First-principles data

Formula	Case	Theory	Result
first intermediate in the cleavage of the Zr–O bond of the ZrO2 cluster model Zr(OH)F2-OZr(OH)3 by H3PO4 in aqueous solution	3 further explicit waters, etchant at 1 mol/L, a path on which the metal first binds the new group; at this point: with the bond whole and a new group other than water on the metal	B3LYP-D4/C-PCM	Zr–O distance to the leaving group 1.951 Å
2nd intermediate in Zr-O cleavage with HF2⁻(aq) as the etching species and the Zr(OH)3-OZr(OH)3 cluster standing in for ZrO2	4 further explicit waters, etchant at 1 mol/L, a path on which the metal first binds the new group; at this point: with the bond whole and a new group other than water on the metal	B3LYP-D4/C-PCM	Zr–O distance to the leaving group 2.156 Å
the gas-phase protolysis ZrF4 + CH3CH(CH3)OH → Zr(CH3CH(CH3)O)F3 + HF	-	ωB97X-D3(BJ)	Zr-O bond length in the first product (bond formed by the reaction) 1.89 Å; Zr–O Mayer bond order in the first product (new bond) 0.98; q_Hirshfeld(Zr) in product 1 0.97 e; distance between the newly bonded H and F atoms in the second product 0.93 Å; Mayer bond order of the new H-F bond in the second product 0.97
TS1 (Zr(OH)3-OZr(OH)3 + HF, Zr–O cleavage, ZrO2 cluster model, aq.)	2 further explicit waters, etchant at 1 mol/L, a path on which the metal first binds the new group; at this point: Zr-F forms	B3LYP-D4/C-PCM	Zr–O distance to the leaving group 1.958 Å; absolute value of the imaginary frequency 99 cm^-1; zirconium–fluorine separation along the forming bond 3.157 Å; forming bond–leaving group bond angle 78 deg
third transition state in the aqueous cleavage of the Zr-O bond of Zr(OSiH3)2(OH)-OSiH3 (a cluster model of a silicate of Zr) by HF2⁻	3 further explicit waters, etchant at 1 mol/L, a path on which the metal first binds the new group; at this point: H transfer	B3LYP-D4/C-PCM	Zr–O distance to the leaving group 2.219 Å; absolute value of the imaginary frequency 487 cm^-1